SnNb2O6 (space group C2/c), electrons / r²SCAN + SOC / thermopower at 900 K for a doping level of 1e+18 cm⁻³: -803 μV/K / thermopower at 900 K for a doping level of 1e+19 cm⁻³: -604 μV/K / thermopower at 900 K for a doping level of 1e+20 cm⁻³: -406 μV/K / thermopower at 900 K for a doping level of 1e+21 cm⁻³: -210 μV/K